* Y2HfN (Immm, #71): PET-OMat-S (machine-learned potential) lowest optical phonon at the zone centre (negative if imaginary) 122.6 cm⁻¹
* TiSiTa2C4 (P2/m, #10): PBEsol lowest optical phonon at the zone centre (negative if imaginary) 99.85 cm⁻¹, electron-phonon coupling constant λ 0.561, electrons' mean free path at 300 K 5.359 nm
* Zr5In3 (Cmmm, #65): PBEsol lowest optical phonon at the zone centre (negative if imaginary) 27.95 cm⁻¹
* SiCl3 (R-3), at 4 GPa: HSE06+D3 lowest optical phonon at the zone centre (negative if imaginary) 50.01 cm⁻¹
* Ti2TaMoNb2C6 (C2), -1% biaxial strain in the (001) plane: PET-MAD-S 1.6 (machine-learned potential) lowest optical phonon at the zone centre (negative if imaginary) 92.56 cm⁻¹
* LaPdGa2Si (I4mm, #107): r2SCAN lowest optical phonon at the zone centre (negative if imaginary) 97.58 cm⁻¹
* Fr5CuO2Po (P4/mmm), +1.5% uniaxial strain along [110]: r2SCAN lowest optical phonon at the zone centre (negative if imaginary) 25.92 cm⁻¹
* MoAu (P21/m, #11): r2SCAN lowest optical phonon at the zone centre (negative if imaginary) 64.72 cm⁻¹
* KAgSe (P4/nmm), +1.8% shear strain between [001] and [110]: r2SCAN lowest optical phonon at the zone centre (negative if imaginary) 41.60 cm⁻¹
* Mg2YSbO6 (R-3, #148), at the lattice parameters of Mg2BiSbO6: PBEsol lowest optical phonon at the zone centre (negative if imaginary) 143.0 cm⁻¹, mean electronic relative permittivity 3.663, long-wavelength refractive index (mean over directions) 1.914, birefringence (extraordinary less ordinary index) 0.012
* Pt6SnPb5 (R32): PBEsol lowest optical phonon at the zone centre (negative if imaginary) 53.04 cm⁻¹
* Ga2AlP2N (I-4m2, #119): PET-OMAD-S (machine-learned potential) lowest optical phonon at the zone centre (negative if imaginary) 107.9 cm⁻¹